DFT results

dielectric-dependent range-separated hybrid r2SCAN run on C_Se defect in freestanding single-layer 2H-WSe2 at −2% biaxial strain finished: most positive thermodynamically stable charge = 0.00 e, minimum stable defect charge q_min = -1 e
DD-RSH-CAM run on zinc-blende BP in F-43m, Co on B's site (remark: this method missed its lab check) finished: highest stable defect charge state = 1 e, lowest stable charge state q = -1 e
r2SCAN with HSE06 band edges run on alpha-Si3N4, iron interstitial (Fe(i)) (remark: a lower state may be missing; a further charge may be stable) finished: highest stable defect charge state = 2 e
r2SCAN with HSE06 band edges run on 4H-SiC in P6_3mc, No. 186, nickel incorporated on the carbon sublattice (NiC), substitutional site 2a, coordination number 4 with Si ligands, mean bond length at the site 1.89 Å (remark: this method missed its lab check) finished: highest stable defect charge state = 2 e, lowest stable charge state q = -1 e
hybrid DFT (HSE06) run on Si, tellurium at a substitutional site (TeSi) (remark: a further charge may be stable) finished: highest stable defect charge state = 2 e, lowest stable charge state q = 0.00 e
r2SCAN+rVV10 with HSE06 band edges run on ZnTe (zinc telluride), antimony incorporated on the zinc sublattice (SbZn) (remark: a charge may not be stable; a further charge may be stable) finished: highest stable defect charge state = 2 e, lowest stable charge state q = -2 e
r2SCAN with HSE06 band edges run on rutile TiO2, nitrogen interstitial (N(i)) (remark: a lower state may be missing; a further charge may be stable) finished: highest stable defect charge state = 3 e, lowest stable charge state q = -3 e
DD-RSH-CAM run on 1T-HfS2 in P-3m1, interstitial O (remark: a further charge may be stable; a lower state may be missing; this method missed its lab check) finished: highest stable defect charge state = 0.00 e, lowest stable charge state q = -2 e